Calculated properties

Fe(BF4)F (C2/c, no. 15) | HSE06 | computed least direct gap: 4.72 eV
AgS3Br (P-1, no. 2) | r2SCAN+rVV10 | mean Bader charge (Ag): 0.44 e | mean Bader charge (S): 0.00 e | mean Bader charge (Br): -0.43 e
MnNi6Sn (P-6m2, no. 187) | r2SCAN | interband ε2 (3 eV): 12 | interband ε2 (5 eV): 8.7
PbIBr (P3m1, no. 156) | r2SCAN shifted to the HSE06 gap with spin–orbit coupling | refractive index at long wavelengths: 2.43 | electronic permittivity: 5.89 | refractive index at 589 nm: 2.68 | birefringence at long wavelengths: 0.104 | birefringence at 589 nm: 0.180 | onset of direct absorption at 1 per μm: 2.47 eV
BaMgAu2Ga (I-4m2, no. 119) | r2SCAN | shear modulus: 15.0 GPa | Young's modulus: 41.3 GPa | Poisson ratio: 0.38 | density: 8.65 g/cm³ | hydrostatic bulk modulus: 55.7 GPa | universal anisotropy index: 1.3
Sr3Fe2RhO9 (P4/mmm, no. 123) | r2SCAN+U | plasma frequency: 3.19 eV | rms Fermi velocity: 4.93 ×10⁵ m/s | resistivity times mean free path: 25.2 ×10⁻¹⁶ Ω m² | lowest plasma frequency: 1.64 eV | highest plasma frequency: 3.73 eV | resistivity times mean free path along best axis: 18.4 ×10⁻¹⁶ Ω m²
Zr2Cu5Zn5 (Pmmm, no. 47) | r2SCAN | interband ε2 (0.5 eV): 74 | interband ε2 (0.75 eV): 50 | interband ε2 (1 eV): 39 | interband ε2 (1.25 eV): 37 | interband ε2 (1.5 eV): 27 | interband ε2 (2 eV): 15
Y16Mg3Pd4Al (R3m, no. 160) | r2SCAN | computed band gap: 0.00 eV